Calculated properties

When Y2W2O7 in C2/m, monoclinic is calculated with r2SCAN+U, the formation energy from the elements is -2.94 eV atom⁻¹. We ran r2SCAN meta-GGA on RbBSe3 in P21/c, monoclinic and found that its formation energy from the elements is -0.67 eV atom⁻¹.